With DFT-PBEsol, we obtain for the (110) surface of tetragonal Zn2OSe (I-42d) (3.6 Å thick layer) a surface formation energy of 0.34 J m⁻².

With DFT-r2SCAN, we obtain for the (11-20) surface of Pt3Ag (R-3m) (4.1 Å film) a surface formation energy of 1.95 J m⁻².

With DFT-PBEsol, we obtain for the (001) surface of monoclinic Ru2Si (C2/m) (10.8 Å thick layer) a surface formation energy of 2.82 J m⁻².

Calculations on the (010) surface of Mg2CuNiGe2 (Ibam) (12.3 Å film) with MACE-MPA-0 (machine-learned potential) yield a surface formation energy of 0.66 J m⁻².

Calculations on the (10-10) surface of hexagonal TaWCo4 (P63mc) (8.1 Å thick layer) with DFT-HSE06 (remark: doubtful: it includes the strain energy of another functional's geometry) yield a surface formation energy of 3.08 J m⁻².

Calculations on the (0001) surface of rhombohedral Au3ZnSn3 (R-3) (11.5 Å thick layer) with DFT-PBEsol yield a surface formation energy of 0.40 J m⁻².

Calculations on the (100) surface of orthorhombic WSi2C3 (Imm2) (9.1 Å thick layer) with DFT-HSE06 (remark: doubtful: it includes the strain energy of another functional's geometry) yield a surface formation energy of 1.93 J m⁻².

Calculations on the (101) surface of Hf2MnB2 (P4/mbm) (8.7 Å film) with DFT-r2SCAN (remark: doubtful) yield a surface formation energy of 3.01 J m⁻².

With HSEsol, we obtain for the (001) surface of monoclinic RbZnI3 (C2/m) (11.7 Å thick layer) (remark: doubtful: it includes the strain energy of another functional's geometry) a surface formation energy of 0.04 J m⁻².

Calculations on the (010) surface of orthorhombic TiV2C2 (Immm) (6.0 Å thick layer) with MACE-MPA-0 (machine-learned potential) yield a surface formation energy of 2.70 J m⁻².

With DFT-HSE06, we obtain for the (010) surface of monoclinic scandium vanadate (P2/c) (5.2 Å thick layer) a surface formation energy of 0.02 J m⁻².

With DFT-r2SCAN, we obtain for the (010) surface of orthorhombic Hf2TiIrO8 (Cmm2) (10.1 Å thick layer) a surface formation energy of 1.09 J m⁻².

Calculations on the (110) surface of tetragonal Ta4WMo (P4/mmm) (9.1 Å thick layer) with DFT-PBEsol yield a surface formation energy of 2.83 J m⁻².

With PET-OMat-S (machine-learned potential), we obtain for the (100) surface of orthorhombic WAlO4 (Cmmm) (12.7 Å thick layer) a surface formation energy of 2.14 J m⁻².

With DFT-r2SCAN, we obtain for the (100) surface of Cd2SnGeAs4 (I-4) (6.0 Å film) a surface formation energy of 0.56 J m⁻².

Calculations on the (100) surface of orthorhombic Mg2YAu (Cmcm) (10.9 Å thick layer) with PET-OMAD-S (machine-learned potential) yield a surface formation energy of 1.05 J m⁻².